DFT results

When the band of the Si-O stretch of OH bonded to Si (mixed with the motion of the slab's own bonds; Si-O stretch of O bonded to Hf and Si; one mode per cell) at the reacting site before the step O-H* + (O)2HfCl2* → (O)3HfCl* + HCl (earlier: HfCl4 binds at O-H and loses Cl as HCl, then the grafted group loses Cl as HCl to another O-H) on amorphous SiO2 with 4.1 OH per nm² (1.5 nm² cell) is calculated with r2SCAN+rVV10 (remark: not checked against measurements; one small patch, and a learned potential made the glass), the per-cell infrared absorption intensity for light polarized normal to the surface is 0.1 km/mol. When the band of the rock of SiH3 bonded to Ge (2 modes per cell) at the reacting site after the step Si2H6(g) → SiH3* + SiH3* (at the two atoms of one dimer (bare Si and bare Ge)) on Si(001)-(2×1) surface terminated with hydrogen except at the reaction site (simulation cell of 2.4 nm²) is calculated with r2SCAN+rVV10 (remark: not checked against measurements; this method's intensities are noisy on Si and Ge, and weak ones by twofold or more; the product may have lower forms), the per-cell infrared absorption intensity for light polarized normal to the surface is 0.1 km/mol. When the band of the antisymmetric deformation of CH3 bonded to C (6 modes per cell) at the reacting site after the step AsH2C(CH3)3(g) → AsHC(CH3)3* + H* (at two bonded surface atoms (bare Al and bare As)) on clean AlAs(110) (simulation cell of 1.4 nm²) is calculated with rev-vdW-DF2 (remark: not checked against measurements; the product may have lower forms), the per-cell infrared absorption intensity for light polarized normal to the surface is 4.6 km/mol. We ran DFT (PBEsol) on the band of the up-and-down vibration of H bonded to three Mo (mixed with the in-plane vibration of H bonded to three Mo; one mode per cell) at the reacting site before the step Br* + H* → HBr (earlier: HBr dissociates at a bond to H) on bare molybdenum (110) substrate (simulation cell of 1.1 nm²) (remark: not checked against measurements) and found that its per-cell infrared absorption intensity for light polarized normal to the surface is 0.3 km/mol. We ran r2SCAN+rVV10 on the band of the bend of NH bonded to two Si (the 3rd highest in wavenumber of 3 such; one mode per cell) on amorphous Si3N4 with 4.3 NH2 and 4.3 NH per nm² (1.2 nm² cell) (remark: not checked against measurements; one small patch, and a learned potential made the glass) and found that its per-cell infrared absorption intensity for light polarized normal to the surface is 1.2 km/mol. When the band of the Al-N stretch of NH2 bonded to Al (mixed with the motion of the slab's own bonds; one mode per cell) at the reacting site after the step N-H* + Hf(NEtMe)4 → N-Hf(NEtMe)3* + HNEtMe on NH₂/H-terminated AlN(10-10) (one NH₂ on each surface Al, one H on each surface N) (simulation cell of 0.9 nm²) is calculated with rev-vdW-DF2 (remark: not checked against measurements; the product may have lower forms), the per-cell infrared absorption intensity for light polarized normal to the surface is 10 km/mol. When the band of the rock of CH3 bonded to Si (the highest in wavenumber of 3 such; 3 modes per cell) at the reacting site after the step Si-H* + SiMe3(NMe2) → Si-SiMe3* + HNMe2 on Si0.5Ge0.5(100)-(2×1), with one H on each dimer atom (1.2 nm² cell) is calculated with r2SCAN+rVV10 (remark: not checked against measurements; this method's intensities are noisy on Si and Ge, and weak ones by twofold or more; one random arrangement of the alloy; the product may have lower forms), the per-cell infrared absorption intensity for light polarized normal to the surface is 78 km/mol. We ran r2SCAN+rVV10 on the band of the skeletal bend at C bonded to C and two O (mixed with the skeletal bend at C bonded to C and three F; the lower in wavenumber of 2 such; one mode per cell) at the reacting site after the step OH* + CF3COOH → O2CCF3* + H2O on hydroxylated m-HfO₂(-111) with 2.3 terminal and 2.3 bridging OH groups per nm² (simulation cell of 1.3 nm²) (remark: not checked against measurements; the product may have lower forms) and found that its per-cell infrared absorption intensity for light polarized normal to the surface is 0.4 km/mol. We ran DFT (PBEsol) on the band of the Al-O stretch of OH bonded to two Al (mixed with the motion of the slab's own bonds; 2 modes per cell) at the reacting site after the step O-H* + O-HfCl3* → (O)2HfCl2* + HCl (earlier: HfCl4 binds at O-H and loses Cl as HCl) on hydroxylated α-Al2O3(0001), with 15.3 bridging OH per nm² (1.4 nm² cell) (remark: not checked against measurements; the product may have lower forms; less sure, as it couples to atoms that were held) and found that its per-cell infrared absorption intensity for light polarized normal to the surface is 19 km/mol. We ran r2SCAN+rVV10 on the band of the skeletal bend at La bonded to five F and three O (mixed with the antisymmetric La-O stretch of O bonded to three La; the higher in wavenumber of 2 such; one mode per cell) on fluorinated hexagonal La2O3(0001), with 15.0 F per nm² (1.2 nm² cell) (remark: not checked against measurements; one of several forms of this termination) and found that its per-cell infrared absorption intensity for light polarized normal to the surface is 48 km/mol. When the band of the bend of OH bonded to three Y (the lower in wavenumber of 2 such; 6 modes per cell) on hydroxylated bixbyite Y2O3(111), with 3.1 bridging OH per nm² (1.9 nm² cell) is calculated with rev-vdW-DF2 (remark: not checked against measurements), the per-cell infrared absorption intensity for light polarized normal to the surface is 13 km/mol. When the band of the Mo-O stretch of OH bonded to Mo and Zn (mixed with the skeletal bend at Zn bonded to four O; bend of OH bonded to three Zn; one mode per cell) at the reacting site after the step O-H* + MoO2Cl2 → O-MoO2Cl* + HCl on hydroxylated (0001)-oriented wurtzite ZnO surface with 5.6 × 10¹⁴ bridging OH/cm² (simulation cell of 1.1 nm²) is calculated with DFT (PBEsol) (remark: not checked against measurements; the slab has an unscreened polarization field; the product may have lower forms; rough, from few k-points), the infrared band strength per cell, summed over the two in-plane axes is 370 km/mol. When the band of the antisymmetric deformation of CH3 bonded to Si (6 modes per cell) at the reacting site after the step O-H* + SiMe3(NMe2) → O-SiMe3* + HNMe2 on hydroxylated bixbyite In2O3(111), with 3.4 bridging OH per nm² (1.8 nm² cell) is calculated with DFT (PBEsol) (remark: not checked against measurements; the product may have lower forms; rough, from few k-points), the infrared band strength per cell, summed over the two in-plane axes is 10 km/mol. We ran rev-vdW-DF2 on the band of the O-H stretch of weakly hydrogen-bonded OH bonded to two Zr (one mode per cell) at the reacting site after the step O-H* + MoO2Cl2 → O-MoO2Cl* + HCl on hydroxylated monoclinic ZrO2(-111), with 4.5 bridging OH per nm² (1.3 nm² cell) (remark: not checked against measurements; the product may have lower forms) and found that its per-cell infrared absorption intensity for light polarized normal to the surface is 17 km/mol. When the band of the antisymmetric deformation of CH3 bonded to N (mixed with the antisymmetric deformation of CH3 bonded to C; scissor of CH2 bonded to C and N; the higher in wavenumber of 2 such; 4 modes per cell) at the reacting site after the step Ge-H* + Hf(NEtMe)4 → Ge-Hf(NEtMe)3* + HNEtMe on H–Ge(100)(2×1) with one Ge–H bond per dimer atom (simulation cell of 1.3 nm²) is calculated with DFT (PBEsol) (remark: not checked against measurements; the product may have lower forms; rough, from few k-points), the infrared band strength per cell, summed over the two in-plane axes is 34 km/mol. We ran rev-vdW-DF2 on the band of the bend of CH bonded to three C (mixed with the motion of the slab's own bonds; 10 modes per cell) at the reacting site before the step C-H* + MoO2Cl2 → C-MoO2Cl* + HCl on hydrogen-terminated diamond (111) surface with one H on each surface C (simulation cell of 0.9 nm²) (remark: not checked against measurements) and found that its per-cell infrared absorption intensity for light polarized normal to the surface is 0.0 km/mol.